Calculated properties

compound, system, functional, remark, surface-normal component of the infrared intensity per cell [km/mol]
"SiO2(101) (α-cristobalite, 4.9 single silanols/nm²)", "band of the Si-O stretch of OH bonded to Si (mixed with the motion of the slab's own bonds; 2 modes per cell) at the reacting site before the step O-HfI3* + H → O-HfI2* + HI (earlier: HfI4 binds at O-H and loses I as HI), cell area 1.6 nm²", DFT-PBEsol, not checked against measurements, 23